Calculations on the gas-phase reaction Hf(MeCp)Cl3 → Hf(MeCp)Cl2 + Cl with PBE0-D3(BJ) yield a Hf-L bond length in the reactant (L = leaving ligand, bound through Cl) of 2.342 Å, a total bond order to the leaving ligand (Wiberg-Mayer analysis) of 1.00, a relaxed stretching force constant of the bond being broken of 225 N/m, a QTAIM charge of the leaving ligand in the reactant of -0.64 e and an electronic dissociation energy to unrelaxed fragments of 526 kJ mol⁻¹.